Task: estimate the PBEsol result for rhombohedral In4BAs2Sb3 in No. 160.
Answer: computed E_gap 0.00 eV

Task: estimate the PBE result for monoclinic ordered Ga0.8Al0.2As0.6Sb0.4 in No. 8 (-1.6% biaxial strain in the (001) plane) (remark: doubtful: the gap is so narrow that the bands may be crossed or inverted).
Answer: computed E_gap 0.09 eV